crystal, space group, system, functional, remark, result
amorphous SiO2 with 4.1 Si-CH3 per nm², -, "surface Si atom (bonded to 4 O, and to O of the adsorbate; 3.2 Å below the adsorbate-free surface's top heavy atom) beside intact adsorbed AlMe2(OiPr), coverage 0.69 per nm²", HSE06 ΔSCF on r2SCAN+rVV10 geometries, "its lab check passed, but had no case like this; one small patch, and a learned potential made the glass", "Si 2p3/2 BE (vs. E_vac of the adsorbate-free surface, one-point calibration to experiment) 108.43 eV; ΔBE(Si 2p3/2) vs. the substrate peak 0.32 eV"
dissociation of adsorbed CH3C(CH2)N into adsorbed CH3C(CH)N and H on Mo(110), -, -, RPBE//rev-vdW-DF2, -, activation energy from the adsorbed reactant 0.47 eV
the gas-phase reaction Ru(EtCp)Me(CO)2 + H2 → RuHMe(CO)2 + EtCpH, -, -, ωB97M-V//PBE0-D3(BJ), not checked against measurements; oxidative addition wasn't searched, "one-step activation enthalpy at 298 K relative to the separated reactants 239.5 kJ/mol; ΔG^‡ at 298 K, 1 bar for one step, referenced to isolated reactants 271 kJ/mol; ΔG^‡ at 500 K, 1 bar for one step, referenced to isolated reactants 295 kJ/mol; ΔG^‡ at 700 K, 1 bar for one step, referenced to isolated reactants 319 kJ/mol"
a 5-atom Ru cluster on bare rutile TiO2(110), -, lowest heaped or upright form, r2SCAN+rVV10, depends on the slab's thickness, "smallest Ru-Ru separation within the cluster 2.25 Å; shortest adsorbate–O(surface) distance 2.04 Å; net atomic charge summed over the cluster, Bader method 1.15 e; cluster net spin magnetic moment from Hirshfeld analysis 4.1 Bohr magnetons; cluster/support interaction energy with the isolated cluster kept at its adsorbed geometry (positive for attraction) 7.26 eV"
crystalline Si3Ge (P-4m2) with 7.5×10²⁰ cm⁻³ of Sn impurities at 2.08% Si-site occupancy, -, "ordered alloy, periodic array of neutral dopants, site beside 2 Si and 2 Ge, at the undoped r2SCAN lattice, site symmetry mm2, no spin-orbit coupling", r2SCAN, "not checked against measurements; another form is close in energy, and other methods may prefer it", "zone-folding-corrected conduction-band group velocity relative to the undoped band's, at the Fermi level that one electron per dopant would give 0.99; spectral weight of the unfolded conduction band at the level corresponding to one electron per dopant 99 %; projection of the conduction band onto Sn atoms at the Fermi energy for one electron per dopant atom 2.0 %; fraction of the conduction band on the replaced host atom prior to doping, at the filling level for one electron per dopant 1.5 %"
a-InGaZnO4:O_i, -, "where the defect of charge 0 is a peroxide species, first O coordinated to Ga at 1.91 Å and In at 2.13 Å, second to In at 2.19 and 2.33 Å", r2SCAN, "a learned potential made the glass; not checked against measurements, and a related check on crystals missed; the RPA puts such levels lower in energy; one site in one model; includes a lasting rearrangement of the glass", (0/-2) defect level below the bottom of the conduction band 0.82 eV
LuCoGe2, Cmcm, "geometry optimized at the r²SCAN level, axis convention a < c < b", r2SCAN + Boltzmann transport with a constant mean free path, this method missed its lab check; so anisotropic that a polycrystal's value can lie far from the mean, "ordinary low-field Hall coefficient R_H for B ∥ a at 295 K (negative for electrons) 2.82 ×10⁻¹⁰ m³/C; weak-field ordinary Hall coefficient at 295 K with the magnetic field along the b axis 0.220 ×10⁻¹⁰ m³/C; ordinary weak-field Hall coefficient at 295 K with the field along the c axis (negative for electron-like carriers) 2.12 ×10⁻¹⁰ m³/C; ordinary Hall effect (OHE) coefficient averaged over orientations at 295 K (weak field, negative for electrons) 1.72 ×10⁻¹⁰ m³/C"
a-InGaO (In:Ga = 1:1), -, "O atom (bonded to 2 In and 1 Ga; to 3 In and 1 Ga without the defect; 2.44 Å from the defect) at an O vacancy (charge +2; the missing O was bonded to 4 In; nearest metals In at 2.1 Å, In at 2.2 Å, In at 2.5 Å, In at 2.7 Å and Ga at 3.7 Å)", LAK on r2SCAN geometries, "such values missed their lab check; a learned potential made the glass; the sign means little, as η is near 1", ¹⁷O C_Q -4.14 MHz
gas-phase reaction W(OtBu)5 → W(OH)(OtBu)4 + Me2C=CH2, -, -, PBE0-D3(BJ), not checked against measurements, reaction enthalpy ΔH_r at T = 298 K 54.5 kJ/mol; molar reaction entropy Δ_rS_m at 298 K and 1 bar 195 J/(mol K)
wurtzite-phase Al0.67Sc0.33N (0001) layer between two grounded V-terminated VN (111) contacts, -, "abrupt single-domain model, film of 8 cation layers, zigzag-chain ordering of the minority cation, NaCl-type VN coherently strained to the film, at the interface where P points from the film into the electrode", r2SCAN+rVV10, not checked against measurements; an electrode reconstructed, number of contacts per unit area between film N and electrode V atoms 3.6 per nm²; minimum distance between N in the film and V in the electrode 2.64 Å; interatomic distance averaged over N(film)···V(electrode) contacts 2.64 Å; number of contacts per unit area between film Sc and electrode V atoms 25.3 per nm²; minimum distance between Sc in the film and V in the electrode 2.73 Å; interatomic distance averaged over Sc(film)···V(electrode) contacts 3.58 Å
bare W(110), -, "reaction CoCp2 → C10H9Co* + H* (by C-H scission; CoCp2 = bis(cyclopentadienyl)cobalt), 1.13 nm² cell, gas at 10 Pa", transition-state theory on rev-vdW-DF2//r2SCAN+rVV10, this method missed its lab check on sticking probabilities; assumes that the H is carried off; the adsorbed molecule has a nearly broken bond, "log10 of the site-normalised net rate (s⁻¹) at 150 °C, parallel reactions not considered -2.1; log10 of the site-normalised net rate (s⁻¹) at 250 °C, parallel reactions not considered 1.0; log10 of the site-normalised net rate (s⁻¹) at 350 °C, parallel reactions not considered 3.0; log10 of the site-normalised net rate (s⁻¹) at 450 °C, parallel reactions not considered 4.0"
S substituting for Mo at the coincidence interface of tetragonal MoSi2(110) with Si-terminated 3C-SiC(111), -, "solute in place of Mo, 0.6 Å away from the interface plane, areal density one solute per 0.71 nm², 4:9 cell matching, rotation angle 0.1°, SiC in-plane strains of -2% and -2.3%", r2SCAN, "not checked against measurements; an idealized interface, with no sites tried inside the SiC; the solute relaxes over 1 Å off that site", impurity segregation energy with respect to a substitutional lattice site in bulk MoSi2 (negative if bound) -3.17 eV